Simulation summary

| compound | space group | functional | remark | formation enthalpy [eV per atom] |
|---|---|---|---|---|
| monoclinic ScCuSeS | #8 | vdW-DF2 | - | -1.28 |
| orthorhombic TaMoTe$_{4}$ | #31 | MACE-MPA-0 (machine-learned potential) | doubtful: it includes the strain energy of another functional's geometry | -0.34 |